compound; space group; case; functional; result
InCrF4; C2/c; at 300 K; r2SCAN+U; "a-axis lattice thermal conductivity of a single 100 nm grain 0.77 W/m·K; b-axis lattice thermal conductivity of a single 100 nm grain 1.8 W/m·K; intragrain lattice thermal conductivity along c for a grain size of 100 nm 2.2 W/m·K"
gadolinium yttrium vanadium oxide GdYV2O8; I-4m2; at 600 K; r2SCAN; "median mean free path Λ of thermal energy carriers 15 nm; median velocity of the phonons responsible for heat conduction 3.2 km/s; median lifetime of heat-carrying phonons 4.1 ps"
ordered Ga0.5Al0.5Sb; R3m; -; r2SCAN+rVV10 and r2SCAN; "maximum squared thickness-shear coupling factor 0.5 %; maximum e31,f 0.16 C/m²; max. energy harvesting FoM 0.2 GPa"
gamma-magnesium orthosilicate; -; -; r2SCAN; highest infrared-active longitudinal optical mode frequency 976 cm⁻¹
CaMgAu5 intermetallic; I-4m2; -; r2SCAN; "λe-ph 0.39; Σλ_ν/λ for the three lowest phonon branches (ν = 1–3) 33 %; superconducting transition temperature 0.12 K; Tc^aniso 0.16 K; Tc (McMillan) 0.14 K; superconducting transition temperature from the Allen–Dynes formula 0.14 K"
zirconium tin oxide ZrSnO4; C2/c; holes; r2SCAN + SOC; "Seebeck coefficient α for a doping density of 1e+18/cm³ at 300 K 660 μV K⁻¹; Seebeck coefficient α for a doping density of 1e+19/cm³ at 300 K 462 μV K⁻¹; Seebeck coefficient α for a doping density of 1e+20/cm³ at 300 K 269 μV K⁻¹; Seebeck coefficient α for a doping density of 1e+21/cm³ at 300 K 121 μV K⁻¹"
α-Y2NCl3; -; -; r2SCAN; "mean on-site interatomic force constant (IFC) for Y 178 N/m; mean on-site interatomic force constant (IFC) for N 208 N/m; mean on-site interatomic force constant (IFC) for Cl 66 N/m"
α-Zn3(PO4)2; C2/c; electrons; HSE06 + SOC; "maximum power factor divided by relaxation time at 300 K 2.8 ×10¹⁰ W/(m K² s); maximum power factor divided by relaxation time at 600 K 7.9 ×10¹⁰ W/(m K² s); maximum power factor divided by relaxation time at 900 K 14 ×10¹⁰ W/(m K² s)"